Calculated properties

a shorted capacitor of tetragonal (P4mm) PbTiO3 (001) between VN(001) electrodes, 16 cation planes thick, ending in TiO2 below and PbO above, rock-salt VN strained to fit the film, abrupt single-domain model, polarized away from the top interface, planes counted from the interface that the polarization points away from by r2SCAN+rVV10 (remark: not checked against measurements; the electrode is strained by up to 5.3%) -> out-of-plane polar cation–anion displacement δz in cation plane 13 0.36 Å, out-of-plane polar cation–anion displacement δz in cation plane 14 0.25 Å, out-of-plane polar cation–anion displacement δz in cation plane 15 0.29 Å, out-of-plane polar cation–anion displacement δz in cation plane 16 0.14 Å
a shorted capacitor of tetragonal (P4mm) KNbO3 (001) between V(001) electrodes, 17 cation planes thick, ending in KO, bcc V strained to fit the film, started as one domain, polarity named as it started, planes counted from the interface that the polarization points away from by r2SCAN+rVV10 (remark: not checked against measurements; the electrode is strained by up to 5.8%; the film split into two opposed domains, so its polarization and field are only means) -> out-of-plane polar cation–anion displacement δz in cation plane 13 -0.07 Å, out-of-plane polar cation–anion displacement δz in cation plane 14 -0.14 Å, out-of-plane polar cation–anion displacement δz in cation plane 15 -0.12 Å, out-of-plane polar cation–anion displacement δz in cation plane 16 -0.16 Å, out-of-plane polar cation–anion displacement δz in cation plane 17 -0.42 Å
metal-ferroelectric-metal stack of (001)-oriented P4mm PbTiO3 and Pt(001) electrodes at zero bias, 17 cation planes, PbO-terminated, fcc Pt strained to the film, abrupt single-domain model, all outermost cations at the top interface replaced by Ba, P pointing away from the top interface, planes numbered from the interface P points away from by r2SCAN+rVV10 (remark: not checked against measurements) -> out-of-plane polar cation–anion displacement δz in cation plane 13 0.42 Å, out-of-plane polar cation–anion displacement δz in cation plane 14 0.32 Å, out-of-plane polar cation–anion displacement δz in cation plane 15 0.43 Å, out-of-plane polar cation–anion displacement δz in cation plane 16 0.32 Å, out-of-plane polar cation–anion displacement δz in cation plane 17 0.44 Å